Simulation summary

compound & symmetry & system & method & remark & A_dip(⁴⁷Ti) (A∥ = A_iso + 2A_dip) [MHz] \\
\hline
4H-SiC & P63mc & C on Si's site next to Ti on Si's site, 4H polytype, charge -1, spin 1/2, on the quasi-cubic site of Si and the quasi-cubic site of Si, about C1 symmetry, nucleus: Ti with 4 C at 2.05 to 2.10 Å, part of the defect and with the most spin & PBEsol on HSE06 geometries & transition-metal guests' couplings missed their lab check; the orbital term is left out, and may be large & -7.33 \\
MgO & Fm-3m & Ti on Mg's site next to interstitial H, charge -1, spin 1, about C3v symmetry, nucleus: Ti with 1 H at 1.69 Å and 6 O at 2.23 to 2.25 Å, part of the defect and with the most spin & r2SCAN on HSE06 geometries & transition-metal guests' couplings missed their lab check; the orbital term is left out, and may be large; in a test radical the isotropic part was over 25% off the all-electron value & 3.84 \\